Calculated properties

When TiAg2 in P4/nmm is calculated with r²SCAN, the modulus of elasticity in shear is 30 GPa and the Young's modulus of elasticity is 83 GPa. We ran r2SCAN+D4 on LiYI4 in P2/m and found that its bulk modulus B is 12 GPa. We ran r²SCAN on In1 O1 Ti3(011) in Cmcm and found that its work function Φ is 3.8 eV. When Ge3 Ni1 Sr2(110) in Fmmm (NM calculation) is calculated with GGA-PBEsol, the work function Φ is 3.5 eV.